DFT results

YPd4Sb2 (space group P42/mnm), neutral Sb vacancy, 28-site supercell
functional: PBEsol
DOS within ~0.4 eV of E_F: 0.511 states/eV per atom

LaYRuCu(110) surface (space group F-43m), 9.8 Å thick film
functional: vdW-DF3-opt1
remark: doubtful: it includes the strain energy of another functional's geometry
surface energy: 1.1 J m-2

PbCdSn2Te4 (space group P2/m), Pb-site Sb, site fraction 1/4
functional: rMS-RPBEl
remark: doubtful: it includes the strain energy of another functional's geometry
energy of substitution: 0.8 eV

Mg2Pb3S4Se(11-20) surface (space group R-3m), 8.0 Å thick film
functional: HSE06
remark: doubtful: the cells may differ in a second way, such as a distortion that only some of them made, so their differences needn't come from the stated change
calculated bandgap energy: 2.4 eV